compound; symmetry; functional; result
Sc4BiPTe2; P2/m; r2SCAN; "mean Bader basin volume (Sc) 12.1 Å³; mean Bader basin volume (Bi) 38.0 Å³; mean Bader basin volume (P) 30.7 Å³; mean Bader basin volume (Te) 38.3 Å³"
SrZn2Ge2; I4/mmm; r2SCAN; states at the Fermi level 0.17 per eV per atom
CsSrPuCl6; P-31c; r2SCAN+rVV10; magnetisation 0.17 T
Zn2Sn2SbAs3; C2; r2SCAN+rVV10; "field gradient Vzz (Sb) -27.0 ×10²¹ V/m²; field gradient's asymmetry (Sb) 0.59; quadrupole coupling size (Sb) 355 MHz; highest NQR line (Sb) 100 MHz"
Mg14MnVO16; Pmmm; r2SCAN+U; formation energy -2.91 eV/atom
barium thorium molybdenum oxide (Ba2ThMoO6); I4/m; r2SCAN+U; net magnetic moment 0.00 μB/atom
K2NaZn2H5C4O14; P21/c; r2SCAN + SOC; "valence spin splitting 0.00 meV; valence spin splitting coefficient α 0.00 eV Å; conduction spin splitting 0.00 meV; conduction spin splitting coefficient α 0.00 eV Å"
intermetallic Sc6Pd5Ga; Cmmm; r2SCAN; calculated band gap 0.00 eV